HSE06 hybrid DFT predicts that TaCo (Pm-3m) (on the lattice of VCo) has a near-Fermi-level density of states (DOS, window half-width ≈ 0.2 eV) of 0.227 states/eV per atom, a spin polarisation in the vicinity of the Fermi level of 25.30 % and a largest atomic spin magnetic moment of 1.705 μ_B. r2SCAN meta-GGA gives BaCa3Se4 (No. 194) an E_f of -2.30 eV atom⁻¹. DFT (PBEsol) predicts that AlInSTe (No. 6) (-1% (001) biaxial strain) has a lowest q = 0 optical phonon frequency ν_opt (minus sign if imaginary) of 37.38 cm⁻¹, a relative permittivity εr (electronic contribution, averaged over directions) of 13.98 and a static refractive index n(0) averaged over directions of 3.739. HLE17 predicts that AuScSe2 (No. 160) has a computed band gap of 0.90 eV. DFT (PBEsol) predicts that Ba2NF (R-3m) has an elastic stiffness coefficient c33 of 74.49 GPa, an elastic stiffness coefficient c44 of 22.92 GPa, a polycrystalline Poisson's ratio ν (Hill average) of 0.296, a polycrystalline longitudinal elastic wave velocity vl of 3.900 km s⁻¹, a transverse acoustic velocity vT in polycrystalline form of 2.099 km s⁻¹ and a Debye temperature derived from elastic moduli of 247.1 K. r2SCAN meta-GGA gives Al2AsGaP2 (No. 156) (uniaxially strained by -1% along [11-20]) a mean transverse strain ε_trans of 0.235 %. rSCAN gives MnP-type PtGe (Pnma) a near-Fermi-level density of states (DOS, window half-width ≈ 0.4 eV) of 0.259 states/eV per atom. BLYP predicts that Ag3CrS4 (No. 215) (fixed CrAg3Se4 cell) has a magnetic moment per atom of 0.15 μB/atom. DFT (PBEsol) gives Nb2WTiSi4 (Pmm2) a computed band gap of 0.00 eV. r2SCAN meta-GGA gives Y2Co2In (Immm) an atomic volume of 20.6 Å3/atom. r2SCAN meta-GGA gives CaCo3Si6Sr2 (No. 12) a computed band gap of 0.00 eV. HSE06 hybrid DFT predicts that AuPdSn (No. 107) has a near-Fermi-level density of states (DOS, window half-width ≈ 0.2 eV) of 0.302 states/eV per atom, a G_Hill of 16.68 GPa, an E_VRH of 47.86 GPa, an elastic stiffness coefficient c11 of 124.0 GPa, an elastic stiffness coefficient c12 of 114.7 GPa and an elastic stiffness coefficient c13 of 113.5 GPa. HSE06 hybrid DFT gives Cd2Se2TeZn (No. 44) an atomic volume of 29.0 Å3/atom. DFT-LDA predicts that AgAl7 (No. 69) has a near-Fermi-level density of states (DOS, window half-width ≈ 0.2 eV) of 0.349 states/eV per atom. r²SCAN+SOC gives Ga5Ti3 (No. 47) an E_f of -0.49 eV atom⁻¹. r2SCAN meta-GGA gives Co2NbZn (No. 225) (+1.2% (001) biaxial strain) a density of 8.914 g/cm3, a mean nearest-neighbour distance of 2.557 angstrom, a min. Zn–1NN distance of 2.557 angstrom, a largest Zn–ligand distance in the first coordination shell of 2.557 angstrom and an out-of-plane strain normal to (001) of -1.424 %. TPSS gives AuPt5 (No. 123) (at 5 gigapascals) an atomic volume of 15.4 Å3/atom. DFT (PBEsol) gives RbS4TlY2 (No. 187) an εs of 14.9. r2SCAN meta-GGA gives CoIrW (No. 44) a computed band gap of 0.00 eV. SevenNet-l3i5+D3(BJ) (machine-learned potential) predicts that GeSSe (No. 65) (remark: doubtful: it relaxed to a cell whose proportions differ from the given one's by over 8%) has an atomic volume of 25.3 Å3/atom. HSE06 hybrid DFT predicts that LaCuO3 (R-3c) has a near-Fermi-level density of states (DOS, window half-width ≈ 0.2 eV) of 0.196 states/eV per atom. DFT (PBEsol) predicts that MnO (No. 36) has a highest Gamma-point phonon wavenumber of the calculated cell of 496.8 cm⁻¹ and a largest atomic spin magnetic moment of 3.713 μ_B. As measured, MnO (rock-salt, Fm-3m) has an ordered moment of 4.7 μB (for Mn). DFT-LDA gives KOsF6 (R-3m) a hole effective mass (harmonic mean over directions) of 5.490 m_0 and a largest atomic spin magnetic moment of 2.017 μ_B. HISS gives Cu2In (No. 63) (at 2 gigapascals) a near-Fermi-level density of states (DOS, window half-width ≈ 0.2 eV) of 0.185 states/eV per atom.